Task: estimate the EV93 result for Cr$_{2}$AgCu [P4/mmm].
Answer: density of states within about 0.4 eV of the Fermi level 0.696 states/eV per atom and largest spin moment on one atom 2.878 μB